DFT results

Q: What does r²SCAN give for CaCuIn3 intermetallic (space group Pnma, no. 62)?
A: The Cu 3d electron count per atom (filled states) is 9.7, the occupied Cu 3d band centre relative to EF is -3.44 eV, the In 5s electron count per atom (filled states) is 1.2, the occupied In 5s band centre relative to EF is -5.53 eV, the In 5p electron count per atom (filled states) is 2.4 and the occupied In 5p band centre relative to EF is -3.00 eV.

Task: estimate the r2SCAN+U result for CaLaFeSbO6 (space group P1, no. 1).
Answer: bulk modulus 147 GPa

Q: What does r²SCAN give for Pd4BiSb (space group C2/m)?
A: The density of states at the Fermi level is 0.39 per eV per atom.

Q: What does r2SCAN+rVV10 give for C3H5ClN2O (space group P21/c, no. 14)?
A: The pressure derivative of the band gap is -16.6 meV/GPa, the calculated bandgap volume deformation potential αV is 0.28 eV, the calculated aV (lowest direct gap) is 0.26 eV and the bulk modulus (K) is 17.0 GPa.